Simulation summary

| crystal | space group | case | method | remark | log10 of the equilibrium pairing constant (the pairs' concentration over the product of the lone atoms', all per host atom, in dilute solution at 100 °C) | log10 of the equilibrium pairing constant (the pairs' concentration over the product of the lone atoms', all per host atom, in dilute solution at 400 °C) |
|---|---|---|---|---|---|---|
| Cu | Fm-3m, cubic | Mn-F complex formed by replacing two Cu atoms with one Mn and one F, 108 atoms in the defect-free supercell | RPBE on rescaled r2SCAN geometries | not checked against measurements; only an order of magnitude, with no vibrational entropy | 3.5 | 1.8 |
| Mo | Im-3m, cubic | substitutional-interstitial Al-B pair (Al on the Mo site), 108 atoms in the defect-free supercell | r2SCAN | not checked against measurements; too high if a lone guest has a lower form; the interaction reaches far, so further shells and periodic images may matter; only an order of magnitude, with no vibrational entropy | 5.5 | 3.3 |
| Ru | P63/mmc | Si-H pair (Si on Ru's site and interstitial H), 96-site supercell | r2SCAN | not checked against measurements; only an order of magnitude, with no vibrational entropy | 1.6 | 1.4 |
| NiSi | Pnma, orthorhombic | As–O complex, with As substituting for Si and O sitting off-center in the Ni vacancy,, MnP structure, 96-atom host supercell | r2SCAN | not checked against measurements; may include binding to the vacancy beside O; only an order of magnitude, with no vibrational entropy | 7.5 | 4.3 |
| NiAl | Pm-3m, cubic | Mn–C complex, with Mn substituting for Al and C sitting off-center in the Ni vacancy,, CsCl structure, 108-atom host supercell | PBEsol on rescaled r2SCAN geometries | not checked against measurements; the lone C has another site of nearly the same energy; may include binding to the vacancy beside C; only an order of magnitude, with no vibrational entropy | 12.1 | 7.1 |
| CuAl2 | I4/mcm | Cl-O pair (Cl off-centre on a vacant Al site and interstitial O), θ phase structure, 96-site supercell | r2SCAN | not checked against measurements; the lone Cl has another site of nearly the same energy; may include binding to the vacancy beside Cl; only an order of magnitude, with no vibrational entropy | 4.5 | 2.8 |